DFT results

r2SCAN+rVV10 run on Ba2Sr2Bi2O (I4/mmm) finished: average Ba vibrational frequency ω_av = 75 1/cm, average Sr vibrational frequency ω_av = 118 1/cm, average Bi vibrational frequency ω_av = 68 1/cm, average O vibrational frequency ω_av = 251 1/cm
DFT (r2SCAN) run on CrAg₆SiO₈ (I4₁/amd, tetragonal) finished: average Ag vibrational frequency ω_av = 98 1/cm, average Cr vibrational frequency ω_av = 427 1/cm, average Si vibrational frequency ω_av = 538 1/cm, average O vibrational frequency ω_av = 434 1/cm
r2SCAN+rVV10 run on Tm₂BaS₄ (Pnma, orthorhombic) finished: average Ba vibrational frequency ω_av = 96 1/cm, average Tm vibrational frequency ω_av = 107 1/cm, average S vibrational frequency ω_av = 232 1/cm
DFT (r2SCAN) run on CuNbO3F (P-1) finished: average Cu vibrational frequency ω_av = 206 1/cm, average Nb vibrational frequency ω_av = 269 1/cm, average O vibrational frequency ω_av = 451 1/cm, average F vibrational frequency ω_av = 289 1/cm
r2SCAN+U run on VTiSc₂O₆ (R3, rhombohedral) finished: average Sc vibrational frequency ω_av = 275 1/cm, average Ti vibrational frequency ω_av = 311 1/cm, average V vibrational frequency ω_av = 262 1/cm, average O vibrational frequency ω_av = 432 1/cm
DFT (r2SCAN) run on Heusler Co2MnSi (Fm-3m) finished: average Co vibrational frequency ω_av = 236 1/cm, average Mn vibrational frequency ω_av = 260 1/cm, average Si vibrational frequency ω_av = 313 1/cm
DFT (r2SCAN) run on BiCa₄AsO (I4mm, tetragonal) finished: average Ca vibrational frequency ω_av = 175 1/cm, average Bi vibrational frequency ω_av = 75 1/cm, average As vibrational frequency ω_av = 124 1/cm, average O vibrational frequency ω_av = 346 1/cm
r2SCAN+U run on CrTaO4 (I41md) finished: average Cr vibrational frequency ω_av = 310 1/cm, average Ta vibrational frequency ω_av = 171 1/cm, average O vibrational frequency ω_av = 475 1/cm
DFT (r2SCAN) run on AlInCu₂Se₂S₂ (C2, monoclinic) finished: average Cu vibrational frequency ω_av = 110 1/cm, average In vibrational frequency ω_av = 124 1/cm, average Al vibrational frequency ω_av = 313 1/cm, average Se vibrational frequency ω_av = 160 1/cm, average S vibrational frequency ω_av = 267 1/cm
DFT (r2SCAN) run on normal spinel magnesium orthostannate (Fd3̄m, cubic) finished: average Mg vibrational frequency ω_av = 342 1/cm, average Sn vibrational frequency ω_av = 202 1/cm, average O vibrational frequency ω_av = 457 1/cm
r2SCAN+U run on double perovskite FeCoLa₂O₆ (R3̄, rhombohedral) finished: average La vibrational frequency ω_av = 128 1/cm, average Co vibrational frequency ω_av = 325 1/cm, average Fe vibrational frequency ω_av = 268 1/cm, average O vibrational frequency ω_av = 397 1/cm
DFT (r2SCAN) run on MgSi23 (Pm-3n) finished: average Mg vibrational frequency ω_av = 85 1/cm, average Si vibrational frequency ω_av = 319 1/cm
r2SCAN+U run on Mg5VO6 (C2/m) finished: average Mg vibrational frequency ω_av = 345 1/cm, average V vibrational frequency ω_av = 288 1/cm, average O vibrational frequency ω_av = 445 1/cm
DFT (r2SCAN) run on Ti2GeSi (P21/m) finished: average Ti vibrational frequency ω_av = 239 1/cm, average Ge vibrational frequency ω_av = 193 1/cm, average Si vibrational frequency ω_av = 341 1/cm
DFT (r2SCAN) run on strontium nitride fluoride (Sr₂NF) (R3̄m, rhombohedral) finished: average Sr vibrational frequency ω_av = 136 1/cm, average N vibrational frequency ω_av = 347 1/cm, average F vibrational frequency ω_av = 163 1/cm
r2SCAN+rVV10 run on CuLaBaTe₃ (Pnma, orthorhombic) finished: average Ba vibrational frequency ω_av = 78 1/cm, average La vibrational frequency ω_av = 105 1/cm, average Cu vibrational frequency ω_av = 96 1/cm, average Te vibrational frequency ω_av = 99 1/cm